Task: estimate the PET-OMAD-S (machine-learned potential) result for Si2 Sn1 (Imma) (at 0.5 GPa).
Answer: volume 23.9 Å³ per atom

Q: What does r2SCAN give for Ca1 Fe1 Pt1 Si2 (I-4m2)?
A: The volume is 16.1 Å³ per atom.

Task: estimate the HISS+SOC result for Ge1 Pb4 Sn3 (Amm2).
Answer: volume 35.8 Å³ per atom

Task: estimate the r2SCAN result for CaYCu4 (F-43m).
Answer: volume 16.9 Å³ per atom